Calculated properties

formula, symmetry, system, functional, remark, result
La2AsO2, #139, on the lattice of Y2AsO2, DFT-PBEsol, -, density of states within about 0.2 eV of the Fermi level 0.282 states/eV per atom
ordered HgSe0.5Te0.5, #160, +4.5% biaxial strain in the (11-20) plane, HISS, -, volume 33.4 Å³/atom
Hf2InC, #160, -, DFT (LDA), doubtful: it includes the strain energy of another functional's geometry, energy of formation -0.76 eV/atom
Ba2SrMg, #216, -, hybrid DFT (HSE06), -, shear modulus (Hill average) 7.66 GPa; Young's modulus (Hill average) 18.81 GPa; elastic constant C11 16.52 GPa; elastic constant C12 9.02 GPa; elastic constant C44 12.31 GPa; Poisson's ratio (Hill average) 0.228
Ni2CuIn, P4/mmm, -, vdW-DF3-opt2, -, density of states within about 0.2 eV of the Fermi level 0.349 states/eV per atom; mean Fermi velocity 4.376 10⁵ m/s; shear modulus (Hill average) 66.71 GPa; Young's modulus (Hill average) 175.2 GPa; elastic constant C11 218.6 GPa; elastic constant C12 116.8 GPa
MgB2C2, #58, at 15 GPa, DSH, -, calculated smallest direct gap 2.727 eV
VNi, #11, -, DFT-PBEsol, -, transverse speed of sound in a polycrystal 3.438 km/s; elastic Debye temperature 507.9 K
TiMnCoGe, #216, -, DFT-PBEsol, -, volume 11.8 Å³/atom